First-principles data

We ran r²SCAN on Na2CaSnSTe3 in No. 8 (+3% biaxial strain parallel to (100)) and found that its εs is 7.0.
We ran GGA-PBEsol on ordered In0.5Al0.5P0.75Sb0.25 in No. 160 (-1% biaxial strain parallel to (11-20)) and found that its E_strained − E_unstrained is 2.064 meV/atom and its average in-plane normal stress (+ tensile, − compressive) is -1.332 GPa.
When TiAu2 in I4/mmm is calculated with HSE06 (remark: without LO-TO splitting), the ω_max(Γ) is 222 cm-1.
We ran HSE06 on CaAg2Ge in No. 166 and found that its bulk modulus B0 is 43 GPa.